Crystal  Space group  Theory  Remark  Energy of mixing from Si and Ge in the P63/mmc structure [meV/atom]
SiGe3  Imm2  LDA  doubtful: it includes the strain energy of another functional's geometry  10.66